DFT results

HSE06 ΔSCF on r2SCAN+rVV10 geometries gives a C atom (in C11H19O2Ti; bonded to 3 H and C; 2.1 Å above the adsorbate-free surface's top heavy atom; one of 2 alike) of the adsorbed product of the step O-Ti(C5Me5)(OMe)2* + H2O → O-Ti(C5Me5)(OH)(OMe)* + MeOH (earlier: Ti(C5Me5)(OMe)3 binds at O-H and loses OMe as MeOH) on anatase TiO2(001) hydroxylated to 4.7 terminal OH groups/nm² (areal coverage of 0.78 per square nanometer) (remark: its lab check passed, but had no case like this; the real surface's full reconstruction is left out; the product may have lower forms) a core-level C 1s binding energy (from the vacuum level of the adsorbate-free surface, calibrated to one measured line) of 290.60 eV.